First-principles data

formula & space group & case & functional & remark & result \\
\hline
LiCoSc2 & No. 225 & - & WC & doubtful: differences from other cells or methods may come from unequal k-meshes, smearings or other settings & frequency of the lowest Γ-point optical mode (negative values denote imaginary frequencies) 159.4 1/cm \\
Bi2InSbTe6 & - & sheet & r2SCAN meta-GGA & doubtful & VBM depth below vacuum 5.3 eV \\
Na2AgCuO4 & No. 38 & biaxially strained by +1.5% in the (100) plane & DFT (PBE) & - & distance from Na to its farthest first-shell neighbor 2.638 Å; ε_⊥ (normal to the (100) plane) -0.302 % \\
TiWN2 & No. 166 & under 3 GPa & DFT (PBE) & - & D(E) averaged from about 0.2 eV below to about 0.2 eV above E_F 0.508 states/eV per atom; ⟨v_F⟩ 6.175 10⁵ m/s \\